First-principles data

DFT (r2SCAN) run on ordered Hg0.5Zn0.5Se, (100)-oriented film, t_film ≈ 11 Å, surface ∥ parent {10-10}_hex finished: E_vac − E_CBM = 4.5 eV
optB86b-vdW run on Mg2PbS3, (11-20)-oriented film, thickness ≈ 8 Å, indices referred to the ordered cell finished: E_vac − E_CBM = 3.3 eV
vdW-DF-C09 run on LaY2ScO6 (#8), (010) surface, film 7.4 angstroms in thickness finished: E_vac − E_CBM = 1.0 eV
DFT-PBEsol run on Ba2Pd6SiAs (#166), (10-10) surface, film 7.7 angstroms in thickness finished: E_vac − E_CBM = 3.7 eV
HISS run on K2HOBr (#11), (010) surface, film 6.3 angstroms in thickness finished: E_vac − E_CBM = 1.2 eV
BEEF-vdW run on ordered Cd0.6Hg0.4Se0.2Te0.8 (#160), (11-20) surface, film 9.1 angstroms in thickness finished: E_vac − E_CBM = 4.4 eV
hybrid DFT (HSE06) run on Sc2CrH6 (#225), (111) surface, film 7.5 angstroms in thickness finished: E_vac − E_CBM = 1.8 eV
hybrid DFT (HSE06) run on CsAlH2 (Cmcm), (100) surface, 14.8 Å film finished: E_vac − E_CBM = 1.9 eV
DFT (LDA) run on ordered Cd0.25Hg0.75Se0.5Te0.5 (#160), (11-20) surface, film 6.7 angstroms in thickness finished: E_vac − E_CBM = 4.4 eV
r²SCAN+rVV10 run on CaMgP2Se6 (#146), ultrathin sheet, layer count 2 finished: E_vac − E_CBM = 4.0 eV
DFT-PBEsol run on MgBeSe2 (#8), (010) surface, film 5.8 angstroms in thickness finished: E_vac − E_CBM = 3.6 eV
HSE06+D3(BJ) run on HfPtSe3Te (#8), ultrathin sheet, layer count 2 (remark: doubtful) finished: E_vac − E_CBM = 4.5 eV
DFT-PBEsol run on ordered Mg0.5Zn0.5S (#62), (010) surface, film 7.3 angstroms in thickness (remark: doubtful: the cells may differ in a second way, such as a distortion that only some of them made, so their differences needn't come from the stated change) finished: E_vac − E_CBM = 3.4 eV
r²SCAN+rVV10 run on ordered Cd0.2Hg0.4Zn0.4Se (#44), (100) surface, film 8.3 angstroms in thickness finished: E_vac − E_CBM = 4.4 eV
hybrid DFT (HSE06) run on ordered In0.2Al0.8P0.2As0.8 (#8), (010) surface, film 6.1 angstroms in thickness finished: E_vac − E_CBM = 4.8 eV
MS2 run on LiBr, (11-20)-oriented film, around 8 angstroms thick, outermost bromine swapped out for chlorine finished: E_vac − E_CBM = 1.5 eV
r²SCAN+D4 run on In5N2P3 (Cm), (010) surface, 5.8 Å film finished: E_vac − E_CBM = 4.3 eV
HISS run on ordered AgIn0.5Ga0.5Te2 (#121), (100) surface, film 12.5 angstroms in thickness finished: E_vac − E_CBM = 3.8 eV
SCAN run on cubic diamond (C), (111) surface, 6.2 Å thick hydrogen-passivated film finished: E_vac − E_CBM = 0.6 eV
hybrid DFT (HSE06) run on AgZnVO4 (#82), (100) surface, film 7.6 angstroms in thickness finished: E_vac − E_CBM = 4.1 eV
DFT (r2SCAN) run on Rb2PdBr4Cl2 (#139), (101) surface, film 5.9 angstroms in thickness finished: E_vac − E_CBM = 5.3 eV
hybrid DFT (HSE06) run on K2MgGeS4 (I-42m), (100) surface, 7.6 Å film finished: E_vac − E_CBM = 2.8 eV
DFT (r2SCAN) run on scheelite LuPO4, (001) surface, film 8.2 angstroms in thickness finished: E_vac − E_CBM = 2.0 eV
hybrid DFT (HSE06) run on KCdBiCl6 (#149), (11-20) surface, film 13.8 angstroms in thickness finished: E_vac − E_CBM = 3.2 eV